DFT results

According to PBEsol, Lu2Hf3N6 in No. 12 has a mass per unit volume of 11.22 g cm⁻³ and an energy above the convex hull of competing phases of 44 meV per atom.